an isolated pair of neutral Cu and Os atoms, lowest electronic state found, relative to the separate atoms by scalar-relativistic r2SCAN (remark: not checked against measurements) → potential energy of interaction with the atoms 0.8 Å apart 426.2 eV, potential energy of interaction with the atoms 0.9 Å apart 250.8 eV
reaction [SnCl(OH)₃(H₂O)₂] + Cl⁻ + H⁺ ⇌ [SnCl₂(OH)₂(H₂O)₂] + H₂O in aqueous solution by PBE0-D3(BJ)/SMD//B3LYP-D4 with 12 explicit outer waters (remark: not checked against measurements, and ωB97M-V/SMD's mean absolute error on binding constants is 1.8 log units) → logarithmic equilibrium constant log K at 25 °C -0.9
an isolated pair of neutral Ni and Se atoms, lowest electronic state found, relative to the separate atoms by scalar-relativistic ωB97M-V (remark: not checked against measurements) → potential energy of interaction with the atoms 1.2 Å apart 35.32 eV, potential energy of interaction with the atoms 1.3 Å apart 20.70 eV, potential energy of interaction with the atoms 1.4 Å apart 11.48 eV, potential energy of interaction with the atoms 1.5 Å apart 5.629 eV, potential energy of interaction with the atoms 1.6 Å apart 1.942 eV, potential energy of interaction with the atoms 1.8 Å apart -1.641 eV
H interstitial in amorphous InGaZnO₄ (cooling rate 270 K/ps), model 3 (168 atoms/cell), Fermi level at EC, reservoir ½H₂ by HSE06 (relaxed in HSE06) (remark: a learned potential made the glass; not checked against measurements) → minimum formation energy among the sites for charge +1 -1.37 eV, formation energy E_f at the most favorable site for charge -1, with the -1 state restricted to the hydride 0.62 eV
amorphous Ga-Zn oxide (Ga:Zn = 5:1), hydroxyl's H at interstitial H (charge -1; with two electrons trapped on metals) by DFT-r2SCAN (remark: such values missed their lab check, which had only other elements; a learned potential made the glass; some sites may ionize in a larger cell; some sites include a lasting rearrangement of the glass; most sites are probably less stable than at charge +1) → average absolute value of C_Q(²H) across 8 sites 0.279 MHz, ²H quadrupole coupling e²qQ/h (C_Q), smallest magnitude among 8 sites 0.262 MHz, maximum magnitude of the ²H quadrupolar coupling constant C_Q over 8 sites 0.300 MHz, variability (1 SD) in the magnitude of the ²H QCC (C_Q) across 8 sites 0.012 MHz, size of the quadrupole coupling C_Q of ²H (mean over the 4 sites where its O is bonded to 2 Ga) 0.275 MHz, unsigned quadrupolar coupling C_Q of the ²H nucleus, average of the 3 sites where its oxygen atom has bonds to 1 Ga and 1 Zn 0.288 MHz
amorphous Ga-Zn mixed oxide with a molar Ga-to-Zn ratio of 1:5, O atom (bonded to 4 Zn; 3.44 Å from the defect) at interstitial H (charge -1; as H on metal; nearest metals Zn at 1.6 Å, Zn at 1.7 Å, Zn at 2.2 Å, Zn at 2.8 Å and Zn at 3.2 Å) by LAK on r2SCAN geometries (remark: such values missed their lab check; a learned potential made the glass; usually not the lowest form at this charge; includes a lasting rearrangement of the glass) → ¹⁷O C_Q 1.59 MHz
O vacancy with 2 added H atoms near the amorphous Al₂O₃/bixbyite In₂O₃(001) interface, in the bixbyite In₂O₃ region, d = 2.4 Å from interface 1 by DFT-HSE06 (remark: one site in one model; the passivant doesn't stay bonded at the defect; a nearby site is lower; a lower state of another sort isn't counted; its depth differs with its charge; not checked against measurements) → binding energy (positive if bound) relative to 2 free H atoms (Fermi level at the VBM of bixbyite In2O3) 9.40 eV, binding energy (positive if bound) relative to 2 free H atoms (Fermi level at mid-gap of bixbyite In2O3) 6.79 eV
amorphous oxide with a metal composition of In:Ga:Zn = 3:1:2, Ga atom (bonded to 4 O; 3.91 Å from the defect) at an O vacancy holding one H (charge +1; as H on metal; the missing O was bonded to 3 In; nearest metals In at 2.0 Å, In at 2.0 Å, In at 2.2 Å, Ga at 3.5 Å and Zn at 3.7 Å) by DFT-r2SCAN (remark: not checked against measurements; a learned potential made the glass; without the cell's charged background, about 0.2 eV higher per unit of positive charge; with the core hole its sign may differ) → initial-state chemical shift of the Ga 1s binding energy from its mean in the defect-free film -0.01 eV, ΔEB(Ga 1s, initial state) with respect to the same site in the defect-free cell 0.05 eV